GGA-PBEsol gives the band of the Si-O stretch of O bonded to Hf and Si (one mode per cell) at the reacting site before the step O-Hf(C5H5)(OH)2* + H2O → O-Hf(OH)3* + CpH (earlier: HfCp(NMe2)3 binds at O-H and loses NMe2 as HNMe2, then H2O replaces the grafted group's NMe2 with OH, releasing HNMe2 (twice)) on (101)-oriented alpha-cristobalite SiO2 with 4.9 Q3 Si-OH surface sites per nm² (1.6 nm² surface cell) (remark: not checked against measurements; rough, from few k-points) an infrared intensity (per cell, summed over both in-plane directions) of 40 km/mol.
rev-vdW-DF2 gives the band of the bend of SiH bonded to three Si (the lower in wavenumber of 2 such; one mode per cell) at the reacting site after the step Si2H6(g) → SiH3* + SiH3* (at two bonded surface atoms (bare Si and bare Ge)) on Si(110) slab with H atoms on the remaining surface sites (1.3 nm² surface cell) (remark: not checked against measurements; the product may have lower forms) an infrared intensity (per cell, field normal to the surface) of 0.6 km/mol.
rev-vdW-DF2 predicts that the band of the Si-N stretch of NH2 bonded to Hf and Si (mixed with the motion of the slab's own bonds; symmetric Si-N stretch of N bonded to Hf and two Si; 5 modes per cell) at the reacting site after the step N-HfCl2(NH2)* + NH3 → N-HfCl(NH2)2* + HCl (earlier: HfCl4 binds at N-H and loses Cl as HCl, then NH3 replaces the grafted group's Cl with NH2, releasing HCl) on β-Si3N4(0001) with 6.0 NH2 and 6.0 NH per nm² (1.5 nm² cell) (remark: not checked against measurements; the product may have lower forms; less sure, as it couples to atoms that were held) has an infrared intensity (per cell, field normal to the surface) of 83 km/mol.